DFT results

missing O atom near the interface of a SiO2 film on Si(111), 3.8 Å into the amorphous SiO2 from interface 2, at a site bonded to 2 Si
functional: HSE06
remark: one site in one model; one charge is only metastable; this method missed its lab check
thermodynamic charge-state transition energy (+2/0) from the top of the silicon valence band: -0.62 eV
(+2/0) charge transition level below the CBM of Si: 1.75 eV
+2/0 CTL referenced to the VBM of amorphous SiO2: 2.98 eV
conduction band minimum of amorphous SiO2 minus the (+2/0) charge transition level: 4.50 eV
thermodynamic charge-state transition energy (+1/0) from the top of the silicon valence band: -1.55 eV
(+1/0) charge transition level below the CBM of Si: 2.68 eV

gas-phase reaction InMe2Cl + H2O → InMeCl(OH) + CH4
functional: ωB97M-V//PBE0-D3(BJ)
remark: not checked against measurements
enthalpy of reaction at 298 K: -49.6 kJ mol⁻¹
ΔGr at 298 K and 1 bar: -46 kJ mol⁻¹
ΔGr at 500 K and 1 bar: -44 kJ mol⁻¹
ΔGr at 700 K and 1 bar: -42 kJ mol⁻¹

aqueous equilibrium [Ni(C4H5O6)(H2O)4]⁺ + H2O ⇌ [Ni(C4H4O6)(H2O)5] + H⁺, ligand, in any protonation state: L-tartrate
functional: r²SCAN-D4/SMD//B3LYP-D4 with 12 explicit outer waters
remark: the same calculation in ωB97M-V/SMD missed its lab check; the method's mean absolute error on like measurements is 2.6 log units
pK_a at 25 °C: 1.9

ion-pair production in the gas phase (e + BCl(NH3) → NH3⁺ + BCl⁻ + e)
functional: PBE0-D3(BJ)//ωB97X-D3(BJ)
remark: not checked against measurements
reaction threshold energy from thermochemistry at 0 K: 10.28 eV